First-principles data

Calculations on Cs4Bi2AsCl3 (space group Cm) with r²SCAN yield an average As nearest-neighbor distance of 2.595 Å and an average Bi nearest-neighbor distance of 2.595 Å.